First-principles data

Calculations on an O atom (bonded to 1 Ga and 3 Zn; 3.44 Å from the defect) at an O vacancy holding two H (charge +2; as one H on metal and a hydroxyl; the missing O was bonded to 2 Ga and 1 Zn; nearest metals Zn at 1.7 Å, Ga at 1.8 Å, Ga at 3.1 Å, Ga at 3.3 Å and Ga at 3.3 Å) in amorphous Ga-Zn oxide (Ga:Zn = 2:1) with r2SCAN meta-GGA (remark: not checked against measurements; a learned potential made the glass; includes a lasting rearrangement of the glass; without the cell's charged background, about 0.2 eV higher per unit of positive charge; with the core hole its sign may differ) yield an initial-state ΔBE(O 1s) vs. the O mean in the defect-free film of -0.27 eV and an initial-state ΔBE(O 1s) vs. the same atom without the defect of 0.41 eV.

Calculations on an O atom (bonded to 1 In, 1 Ga and 1 Zn; 3.48 Å from the defect) at an O vacancy (charge 0; the missing O was bonded to 1 In, 1 Ga and 1 Zn; nearest metals In at 2.3 Å, Zn at 2.3 Å, Ga at 2.6 Å, Ga at 2.6 Å and Zn at 3.2 Å) in amorphous phase of In-Ga-Zn-O with 1:4:1 cation stoichiometry with r2SCAN meta-GGA (remark: not checked against measurements; a learned potential made the glass; it may ionize in a larger cell; includes a lasting rearrangement of the glass; with the core hole its sign may differ) yield an initial-state ΔBE(O 1s) vs. the O mean in the defect-free film of -0.20 eV and an initial-state ΔBE(O 1s) vs. the same atom without the defect of 0.07 eV.

With r2SCAN meta-GGA, we obtain for an O atom (bonded to 2 Ga and 1 Zn; 3.25 Å from the defect) at an O vacancy holding two H (charge 0; as two H on metals; the missing O was bonded to 2 Ga and 1 Zn; nearest metals Ga at 1.8 Å, Ga at 2.1 Å, Zn at 2.1 Å, Ga at 3.5 Å and Zn at 3.7 Å) in a-Ga-Zn-O (cation ratio Ga:Zn = 1:1) (remark: not checked against measurements; a learned potential made the glass; with the core hole its sign may differ) an initial-state ΔBE(O 1s) vs. the O mean in the defect-free film of -0.40 eV and an initial-state ΔBE(O 1s) vs. the same atom without the defect of -0.06 eV.

Calculations on an O atom (bonded to 1 In and 2 Zn; to 2 In and 2 Zn without the defect; 2.03 Å from the defect) at an O vacancy (charge +2; the missing O was bonded to 2 In and 2 Zn; nearest metals In at 2.4 Å, In at 2.5 Å, Zn at 2.6 Å, Zn at 2.6 Å and Zn at 3.4 Å) in amorphous In-Zn oxide (In:Zn = 1:5) with r2SCAN meta-GGA (remark: not checked against measurements; a learned potential made the glass; without the cell's charged background, about 0.2 eV higher per unit of positive charge; with the core hole its sign may differ) yield an initial-state ΔBE(O 1s) vs. the O mean in the defect-free film of -0.13 eV and an initial-state ΔBE(O 1s) vs. the same atom without the defect of 0.04 eV.

Calculations on an O atom (bonded to 1 Ga and 3 Zn; 3.93 Å from the defect) at an O vacancy holding one H (charge -1; as H on metal; the missing O was bonded to 1 Ga and 3 Zn; nearest metals Ga at 1.6 Å, Zn at 1.7 Å, Zn at 2.1 Å, Zn at 2.2 Å and Zn at 3.0 Å) in a-Ga-Zn-O (cation ratio Ga:Zn = 1:5) with r2SCAN meta-GGA (remark: not checked against measurements; a learned potential made the glass; it may ionize in a larger cell; metals trap two of the electrons, and in HSE06 such forms are almost never as stable as charge +1; without the cell's charged background, about 0.2 eV higher per unit of positive charge; with the core hole its sign may differ) yield an initial-state ΔBE(O 1s) vs. the O mean in the defect-free film of 0.10 eV and an initial-state ΔBE(O 1s) vs. the same atom without the defect of -0.02 eV.

With r2SCAN meta-GGA, we obtain for an O atom (neighbours Ga at 1.87 Å (which has 5 O), Ga at 1.92 Å (4 O), Zn at 2.05 Å (5 O); 2.42 Å from the defect) at an O vacancy holding one H (charge -1; as H on metal; the missing O was bonded to 1 In, 2 Ga and 1 Zn; nearest metals Zn at 1.6 Å, Ga at 2.0 Å, Ga at 2.1 Å, In at 2.5 Å and Ga at 2.9 Å) in amorphous In-Ga-Zn oxide (In:Ga:Zn = 2:3:1) (remark: not checked against measurements; a learned potential made the glass; it may ionize in a larger cell; metals trap two of the electrons, and in HSE06 such forms are almost never as stable as charge +1; without the cell's charged background, about 0.2 eV higher per unit of positive charge; with the core hole its sign may differ) an initial-state ΔBE(O 1s) vs. the O mean in the defect-free film of 0.01 eV and an initial-state ΔBE(O 1s) vs. the same atom without the defect of -0.71 eV.

With r2SCAN meta-GGA, we obtain for an O atom (bonded to 1 Ga and 2 Zn; 3.95 Å from the defect) at an O vacancy holding one H (charge +1; as H on metal; the missing O was bonded to 1 Ga and 3 Zn; nearest metals Ga at 1.7 Å, Zn at 2.0 Å, Zn at 2.1 Å, Zn at 2.6 Å and Zn at 3.4 Å) in amorphous phase of In-Ga-Zn-O with 1:3:6 cation stoichiometry (remark: not checked against measurements; a learned potential made the glass; without the cell's charged background, about 0.2 eV higher per unit of positive charge; with the core hole its sign may differ) an initial-state ΔBE(O 1s) vs. the O mean in the defect-free film of -0.07 eV and an initial-state ΔBE(O 1s) vs. the same atom without the defect of 0.07 eV.

With r2SCAN meta-GGA, we obtain for an O atom (neighbours Zn at 2.18 Å (which has 4 O), In at 2.21 Å (6 O), In at 2.23 Å (5 O), In at 2.28 Å (6 O)) in a-In-Zn-O (cation ratio In:Zn = 2:1) (defect-free, quenched sample 5) (remark: not checked against measurements; a learned potential made the glass) an initial-state ΔBE(O 1s) vs. the O mean in the defect-free film of 0.01 eV.